When O_i near the SiO₂/Si-strained Si₀.₇₅Ge₀.₂₅(001) interface (1.7 Å into Si₀.₇₅Ge₀.₂₅ from interface 1, Si coordination 3 (charge +2) and 2 (charge 0)) is calculated with HISS (remark: one site in one model; shallow levels aren't counted), the q (E_VBM ≤ EF ≤ E_CBM, Si₀.₇₅Ge₀.₂₅) is 0.00 e.